Cu<sub>2</sub>AgPSe<sub>4</sub> [I-42m, No. 121], (110) surface, top layer AgPSe<sub>2</sub>, then Se and, on the other side, top layer Se, then 2 Cu; r2SCAN; surface energy averaged over both terminations: 0.38 J/m^2; isotropic part of the mean tensile surface stress: 0.9 N/m
Zr<sub>2</sub>PdAgF<sub>11</sub> [C2/m, No. 12], (11-1) surface, top layer PdF<sub>2</sub>, then F and, on the other side, top layer F, then F and Zr; r2SCAN; surface energy averaged over both terminations: 0.43 J/m^2; isotropic part of the mean tensile surface stress: 0.5 N/m
YSrBS<sub>4</sub> [P2<sub>1</sub>/m, No. 11], (010) surface, top layer S, then SrYBS<sub>2</sub>; r2SCAN; surface energy σ: 0.54 J/m^2
NASICON-type silver titanium phosphate, (11-20) surface, top layer 4 O, then P and 2 P; r2SCAN; occupied surface-state energy referenced to the valence band top: 0.64 eV; mean of the two principal surface stresses (tension positive): 0.5 N/m